Computed values

We ran r2SCAN on ScAlN2 (I41/amd) (+1.5% biaxial strain in the (001) plane, other dimensions held) and found that its theoretical band-gap energy is 1.40 eV.
When HgSe$_{2}$Sn$_{2}$Te (P3m1, #156) (on the lattice of PbSn2Se2Te) is calculated with PBEsol, the electronic density of states near the Fermi level (within about 0.2 eV) is 0.303 states/eV per atom.
When AlCoCuRu (I4/mmm, #139) is calculated with PET-OMat-S (machine-learned potential), the heat of formation is -0.17 eV per atom.
We ran PBEsol on Al$_{5}$As$_{2}$P$_{3}$ (R3m, #160) (+2.4% biaxial strain in the (0001) plane, other dimensions held) and found that its strain energy is 14.32 meV/atom and its average in-plane stress (σ$_{xx}$ + σ$_{yy}$)/2 (tensile > 0) is 4.305 GPa.